| Compound | Symmetry | Functional | Remark | Formation energy [eV per atom] |
|---|---|---|---|---|
| SrGe2 | R-3m | PET-OMAD-S (machine-learned potential) | - | -0.53 |
| ZnMg2CaN | P4/mmm | HSE06 | - | -0.31 |
| Cs2InCrI5Cl | I4mm | PBEsol | not the ground state | -1.12 |
| AgAl4InSe8 | P-42m | WC | - | -0.71 |
| CoIr4Ru4 | I4/mmm | HSE06 | doubtful: it includes the strain energy of another functional's geometry | 0.11 |
| ZrHfCu4Te6 | Cm | r²SCAN | doubtful: it includes the strain energy of another functional's geometry | -0.58 |
| Sr2CaIn2As4 | C2/m | MACE-MPA-0 (machine-learned potential) | - | -0.80 |
| LaYRuPd | F-43m | MACE-MPA-0 (machine-learned potential) | - | -0.51 |
| CuRh3 | I4/mmm | r²SCAN | - | 0.08 |
| Mg4HgCdS4Se2 | Pm | PET-OMAD-S (machine-learned potential) | - | -1.04 |
| Pt4Lu3YLi4Ge4 | P-43m | r²SCAN | - | -0.91 |
| As2Sb2TeSe2 | Pm | LDA | doubtful: it includes the strain energy of another functional's geometry | -0.08 |